Calculated properties

Crystal, Space group, System, Theory, Remark, Result
Ge₄Se₉, "Pca2₁, #29", "P_Se, site 4a at 0.18 0.54 0.81", r²SCAN+rVV10 with HSE06 band edges, -, E(1+/0) - E_VBM 0.79 eV; donor ionization energy (1+/0) 1.49 eV; acceptor ionization energy (0/1-) 0.88 eV; E_CBM - E(0/1-) 1.39 eV
yavapaiite-type BaGe(PO₄)₂, "C2/m, #12", "C_O, site 8j at 0.02 0.25 0.32", r²SCAN with HSE06 band edges, further charges may be stable, unpaired-spin count for q = +4 0.00; unpaired-spin count for q = +2 0.00; unpaired-spin count for q = 0 2; unpaired-spin count for q = -1 1; unpaired-spin count for q = -2 0.00
Sn3WO6, C2/c, "(100) surface, ending in 0.5 Sn (out of Sn2O) over half a plane of O, half a plane of O, O, Sn1.5O (out of Sn2O) and SnW, from the bulk band edges", r²SCAN+rVV10, -, electron affinity (EA) 3.42 eV
zinc-blende GaP, F-43m, S on P's site next to Te on P's site, HSE06, the host may rearrange around S_P–Te_P(0), total magnetization for charge state q = 0 0 μB
CuAlTeSe(101) slab, "I2₁2₁2₁, #24", "Se-terminated, with Al beneath, from the bulk band edges", HSE06, -, ionization potential 5.86 eV
strontium sulfide SrS₃, "P4̄2₁m, #113", "O_S, site 4e at 0.18 0.68 0.47, in the growth that favours it most", r²SCAN with HSE06 band edges, further charges may be stable, formation energy with the Fermi level at midgap 1.33 eV
A-La₂O₃, -, Vac_La-F_O pair, PBE0, the host may rearrange around F_O–v_La(+1); the host may rearrange around F_O–v_La(0); F_O–v_La can rearrange into a lower defect, E(1+/0) - E_VBM 1.36 eV
orthorhombic perovskite SrHfO₃, "Pnma, #62", Al_Hf, r²SCAN with HSE06 band edges, -, zero-phonon line for electron capture in charge state 0 4.76 eV; Franck–Condon shift for electron capture at charge 0 1.20 eV; mean energy of the phonons coupled to electron capture by a center of charge 0 54 meV; lower limit on the Huang–Rhys factor for electron capture by a center of charge 0 22.2; classical barrier for nonradiative electron capture in the 0 charge state 2.66 eV; peak emission energy Eem for electron capture at charge 0 (if radiative) 3.57 eV